{"formula": "4H-SiC", "case": "complex of a boron substitutional on carbon and a chlorine substitutional on carbon, 4H polytype, charge -1, spin 1/2, on the hexagonal site of C and the quasi-cubic site of C, about C1 symmetry, nucleus: Si with 3 C at 1.83 to 1.84 Å, 1 Cl at 2.45 Å and 3 Si at 2.64 to 2.65 Å, with the most spin", "xc": "PBEsol on HSE06 geometries", "site spin magnetisation (Voronoi-cell integration) [electrons]": 0.270}
{"formula": "monoclinic HfO2", "case": "complex of a carbon substitutional on oxygen and a lithium interstitial defect, charge 0, spin 1/2, on the O site with 4 Hf at a mean 2.20 Å, about C1 symmetry, nucleus: O with 4 Hf at 2.16 to 2.28 Å, 2.64 Å from the atom with the most spin", "xc": "r2SCAN on HSE06 geometries", "site spin magnetisation (Voronoi-cell integration) [electrons]": 0.033}